{"formula": "Ba2AgAu3Ge4", "sg": "P-4m2", "xc": "r2SCAN", "shear modulus [GPa]": 32.1, "Young's modulus [GPa]": 83.9, "Poisson ratio": 0.31, "density [g/cm³]": 9.21, "hydrostatic bulk modulus [GPa]": 72.6, "universal anisotropy index": 0.27}
{"formula": "Bi₅Gd₉O₅", "sg": "P4/n", "xc": "r2SCAN", "shear modulus [GPa]": 37.8, "Young's modulus [GPa]": 97.1, "Poisson ratio": 0.28, "density [g/cm³]": 9.16, "hydrostatic bulk modulus [GPa]": 74.8, "universal anisotropy index": 1.3}